| Crystal | System | Method | Remark | Initial-state Ga 1s binding-energy shift (relative to its element's mean in the defect-free film) [eV] | Initial-state Ga 1s binding-energy shift (relative to the same atom without the defect) [eV] |
|---|---|---|---|---|---|
| low-density amorphous structure of InGaZnO4 at 4.75 grams per cubic centimetre | Ga atom (bonded to 4 O; 3.57 Å from the defect) at interstitial H (charge -1; as H on metal; nearest metals Ga at 1.6 Å, In at 2.6 Å, Zn at 2.7 Å, In at 3.4 Å and Ga at 3.6 Å) | r²SCAN | not checked against measurements; a learned potential made the glass; usually not the lowest form at this charge; without the cell's charged background, about 0.2 eV higher per unit of positive charge; with the core hole its sign may differ | -0.04 | 0.14 |
| amorphous InGaZnO_x (In/Ga/Zn molar ratio 1/3/2) | Ga atom (bonded to 4 O; 3.51 Å from the defect) at interstitial H (charge +1; as a hydroxyl; nearest metals Ga at 2.3 Å, Zn at 2.4 Å, Ga at 3.3 Å, Zn at 3.3 Å and Zn at 3.4 Å) | r²SCAN | not checked against measurements; a learned potential made the glass; without the cell's charged background, about 0.2 eV higher per unit of positive charge; with the core hole its sign may differ | 0.39 | 0.14 |
| amorphous In-Ga-Zn oxide (In:Ga:Zn = 1:3:6) | Ga atom (bonded to 4 O; 3.54 Å from the defect) at an O vacancy (charge 0; the missing O was bonded to 1 In, 1 Ga and 1 Zn; nearest metals Ga at 1.7 Å, In at 1.8 Å, Zn at 2.5 Å, Zn at 3.3 Å and Zn at 3.5 Å) | r²SCAN | not checked against measurements; a learned potential made the glass; with the core hole its sign may differ | -0.39 | 0.10 |
| amorphous GaZnO_x (Ga/Zn = 2/1) | Ga atom (bonded to 4 O; 3.39 Å from the defect) at an O vacancy holding one H (charge -1; as H on metal; the missing O was bonded to 3 Ga; nearest metals Ga at 1.4 Å, Ga at 1.6 Å, Ga at 2.2 Å, Ga at 3.4 Å and Zn at 3.4 Å) | r²SCAN | not checked against measurements; a learned potential made the glass; metals trap two of the electrons, and in HSE06 such forms are almost never as stable as charge +1; without the cell's charged background, about 0.2 eV higher per unit of positive charge; with the core hole its sign may differ | -0.14 | -0.03 |
| amorphous GaZnO_x (Ga/Zn = 1/1) | Ga atom (bonded to 4 O; 3.02 Å from the defect) at interstitial H (charge -1; as a hydroxyl; nearest metals Ga at 2.5 Å, Ga at 2.5 Å, Zn at 2.5 Å, Zn at 2.6 Å and Zn at 2.8 Å) | r²SCAN | not checked against measurements; a learned potential made the glass; metals trap two of the electrons, and in HSE06 such forms are almost never as stable as charge +1; without the cell's charged background, about 0.2 eV higher per unit of positive charge; with the core hole its sign may differ | 0.10 | -0.09 |
| amorphous InGaO_x (In/Ga = 1/1) | Ga atom (bonded to 5 O; 3.93 Å from the defect) at interstitial H (charge +1; as a hydroxyl; nearest metals Ga at 2.4 Å, In at 2.6 Å, Ga at 2.9 Å, In at 3.0 Å and In at 3.2 Å) | r²SCAN | not checked against measurements; a learned potential made the glass; without the cell's charged background, about 0.2 eV higher per unit of positive charge; with the core hole its sign may differ | -0.27 | 0.05 |
| amorphous InGaZnO_x (In/Ga/Zn molar ratio 2/1/1) | Ga atom (bonded to 4 O; 3.76 Å from the defect) at interstitial H (charge -1; as H on metal; nearest metals Zn at 1.5 Å, Ga at 2.1 Å, In at 2.6 Å, In at 3.2 Å and Ga at 3.5 Å) | r²SCAN | not checked against measurements; a learned potential made the glass; usually not the lowest form at this charge; without the cell's charged background, about 0.2 eV higher per unit of positive charge; with the core hole its sign may differ | -0.04 | 0.00 |
| amorphous GaZnO_x (Ga/Zn = 1/5) | Ga atom (bonded to 4 O; 2.73 Å from the defect) at interstitial H (charge +1; as a hydroxyl; nearest metals Ga at 2.3 Å, Zn at 2.6 Å, Ga at 2.7 Å, Zn at 2.9 Å and Zn at 3.1 Å) | r²SCAN | not checked against measurements; a learned potential made the glass; without the cell's charged background, about 0.2 eV higher per unit of positive charge; with the core hole its sign may differ | -0.14 | 0.07 |
| amorphous InGaO_x (In/Ga = 3/1) | Ga atom (neighbours O at 1.82, 1.83 and 1.83 Å; H at 1.54 Å; nearest metal Ga at 2.87 Å; 1.54 Å from the defect) at an O vacancy holding two H (charge 0; as two H on metals; the missing O was bonded to 1 In and 2 Ga; nearest metals Ga at 1.9 Å, Ga at 2.0 Å, In at 2.3 Å, In at 3.2 Å and Ga at 3.2 Å) | r²SCAN | not checked against measurements; a learned potential made the glass; with the core hole its sign may differ | 0.34 | 0.33 |
| amorphous InGaZnO_x (In/Ga/Zn molar ratio 1/1/2) | Ga atom (bonded to 4 O; 3.05 Å from the defect) at interstitial H (charge -1; as H on metal; nearest metals Zn at 1.7 Å, In at 2.0 Å, Zn at 2.5 Å, Ga at 3.1 Å and Zn at 3.1 Å) | r²SCAN | not checked against measurements; a learned potential made the glass; usually not the lowest form at this charge; without the cell's charged background, about 0.2 eV higher per unit of positive charge; with the core hole its sign may differ | -0.44 | -0.10 |
| amorphous InGaO_x (In/Ga = 1/5) | Ga atom (bonded to 5 O; 3.99 Å from the defect) at an O vacancy (charge 0; the missing O was bonded to 3 Ga; nearest metals Ga at 1.4 Å, Ga at 1.5 Å, Ga at 2.3 Å, Ga at 2.7 Å and Ga at 3.4 Å) | r²SCAN | not checked against measurements; a learned potential made the glass; includes a lasting rearrangement of the glass; with the core hole its sign may differ | -0.42 | 0.00 |
| amorphous Ga2O3 | Ga atom (bonded to 5 O; to 4 O without the defect; 3.70 Å from the defect) at an O vacancy holding one H (charge -1; as H on metal; the missing O was bonded to 3 Ga; nearest metals Ga at 1.3 Å, Ga at 1.8 Å, Ga at 2.5 Å, Ga at 3.0 Å and Ga at 3.1 Å) | r²SCAN | not checked against measurements; a learned potential made the glass; metals trap two of the electrons, and in HSE06 such forms are almost never as stable as charge +1; without the cell's charged background, about 0.2 eV higher per unit of positive charge; with the core hole its sign may differ | -0.28 | -0.59 |
| amorphous In-Ga-Zn oxide (In:Ga:Zn = 4:1:1) | Ga atom (bonded to 4 O; 2.85 Å from the defect) at an O vacancy holding one H (charge -1; as H on metal; the missing O was bonded to 1 In and 2 Ga; nearest metals Zn at 1.7 Å, In at 1.8 Å, In at 2.3 Å, In at 2.4 Å and Ga at 3.5 Å) | r²SCAN | not checked against measurements; a learned potential made the glass; metals trap two of the electrons, and in HSE06 such forms are almost never as stable as charge +1; without the cell's charged background, about 0.2 eV higher per unit of positive charge; with the core hole its sign may differ | -0.14 | -0.20 |
| amorphous In-Ga-Zn oxide (In:Ga:Zn = 4:2:3) | Ga atom (bonded to 4 O; 2.75 Å from the defect) at interstitial H (charge +1; as a hydroxyl; nearest metals Ga at 2.5 Å, In at 2.5 Å, In at 2.6 Å, Ga at 2.7 Å and In at 2.8 Å) | r²SCAN | not checked against measurements; a learned potential made the glass; without the cell's charged background, about 0.2 eV higher per unit of positive charge; with the core hole its sign may differ | -0.45 | 0.16 |
| amorphous InGaZnO_x (In/Ga/Zn molar ratio 1/2/1) | Ga atom (bonded to 4 O; 2.50 Å from the defect) at interstitial H (charge +1; as a hydroxyl; nearest metals Ga at 2.3 Å, Zn at 2.4 Å, Ga at 2.5 Å, Zn at 2.7 Å and Ga at 2.9 Å) | r²SCAN | not checked against measurements; a learned potential made the glass; without the cell's charged background, about 0.2 eV higher per unit of positive charge; with the core hole its sign may differ | 0.24 | 0.00 |
| amorphous InGaZnO_x (In/Ga/Zn molar ratio 1/1/4) | Ga atom (bonded to 4 O; 2.31 Å from the defect) at interstitial H (charge -1; as H on metal; nearest metals Ga at 1.5 Å, Ga at 2.3 Å, Zn at 2.5 Å, Zn at 3.0 Å and Ga at 3.1 Å) | r²SCAN | not checked against measurements; a learned potential made the glass; usually not the lowest form at this charge; without the cell's charged background, about 0.2 eV higher per unit of positive charge; with the core hole its sign may differ | -0.17 | 0.00 |
| amorphous GaZnO_x (Ga/Zn = 5/1) | Ga atom (bonded to 5 O; 3.75 Å from the defect) at an O vacancy (charge 0; the missing O was bonded to 2 Ga and 1 Zn; nearest metals Ga at 1.6 Å, Ga at 1.8 Å, Zn at 2.5 Å, Ga at 3.0 Å and Ga at 3.3 Å) | r²SCAN | not checked against measurements; a learned potential made the glass; with the core hole its sign may differ | 0.19 | -0.10 |
| amorphous InGaO_x (In/Ga = 1/2) | Ga atom (bonded to 5 O; 3.94 Å from the defect) at an O vacancy holding one H (charge -1; as H on metal; the missing O was bonded to 1 In and 3 Ga; nearest metals In at 2.0 Å, Ga at 2.1 Å, Ga at 2.2 Å, Ga at 2.4 Å and Ga at 3.2 Å) | r²SCAN | not checked against measurements; a learned potential made the glass; metals trap two of the electrons, and in HSE06 such forms are almost never as stable as charge +1; without the cell's charged background, about 0.2 eV higher per unit of positive charge; with the core hole its sign may differ | 0.11 | 0.06 |
| amorphous InGaO_x (In/Ga = 2/1) | Ga atom (bonded to 4 O; to 5 O without the defect; 2.19 Å from the defect) at an O vacancy (charge 0; the missing O was bonded to 3 In and 1 Ga; nearest metals In at 1.7 Å, In at 2.0 Å, Ga at 2.2 Å, In at 2.7 Å and Ga at 3.3 Å) | r²SCAN | not checked against measurements; a learned potential made the glass; includes a lasting rearrangement of the glass; with the core hole its sign may differ | 0.54 | 0.63 |
| amorphous InGaZnO_x (In/Ga/Zn molar ratio 5/1/6) | Ga atom (bonded to 4 O; 3.99 Å from the defect) at an O vacancy (charge 0; the missing O was bonded to 2 In and 1 Ga; nearest metals Ga at 1.5 Å, In at 1.8 Å, Zn at 3.2 Å, In at 3.3 Å and Zn at 3.4 Å) | r²SCAN | not checked against measurements; a learned potential made the glass; includes a lasting rearrangement of the glass; with the core hole its sign may differ | 0.02 | -0.18 |
| amorphous InGaZnO_x (In/Ga/Zn molar ratio 1/4/1) | Ga atom (bonded to 4 O; 2.54 Å from the defect) at an O vacancy (charge +2; the missing O was bonded to 1 In and 2 Ga; nearest metals Ga at 2.1 Å, Ga at 2.3 Å, Ga at 2.5 Å, In at 2.9 Å and Ga at 2.9 Å) | r²SCAN | not checked against measurements; a learned potential made the glass; without the cell's charged background, about 0.2 eV higher per unit of positive charge; with the core hole its sign may differ | 0.43 | 0.22 |
| amorphous InGaZnO_x (In/Ga/Zn molar ratio 2/1/3) | Ga atom (bonded to 5 O; 2.66 Å from the defect) at an O vacancy holding one H (charge -1; as H on metal; the missing O was bonded to 1 In, 2 Ga and 1 Zn; nearest metals Ga at 1.3 Å, In at 1.7 Å, Zn at 2.7 Å, Ga at 3.1 Å and Zn at 3.3 Å) | r²SCAN | not checked against measurements; a learned potential made the glass; metals trap two of the electrons, and in HSE06 such forms are almost never as stable as charge +1; without the cell's charged background, about 0.2 eV higher per unit of positive charge; with the core hole its sign may differ | -0.30 | -0.21 |
| amorphous InGaZnO_x (In/Ga/Zn molar ratio 2/2/1) | Ga atom (bonded to 5 O; 3.71 Å from the defect) at interstitial H (charge +1; as a hydroxyl; nearest metals Ga at 2.3 Å, Ga at 2.5 Å, Zn at 2.6 Å, In at 2.7 Å and Zn at 3.2 Å) | r²SCAN | not checked against measurements; a learned potential made the glass; without the cell's charged background, about 0.2 eV higher per unit of positive charge; with the core hole its sign may differ | -0.04 | 0.04 |
| amorphous In-Ga-Zn oxide (In:Ga:Zn = 2:3:1) | Ga atom (bonded to 4 O; 2.87 Å from the defect) at interstitial H (charge +1; as a hydroxyl; nearest metals Ga at 2.4 Å, In at 2.4 Å, Zn at 2.5 Å, Ga at 2.6 Å and Ga at 2.9 Å) | r²SCAN | not checked against measurements; a learned potential made the glass; without the cell's charged background, about 0.2 eV higher per unit of positive charge; with the core hole its sign may differ | 0.27 | 0.09 |